Computed values

[r2SCAN+rVV10] Mo1 Se3 Te3 Ti2 (P3m1): near-Fermi-level density of states (DOS, window half-width ≈ 0.2 eV) = 0.357 states/eV per atom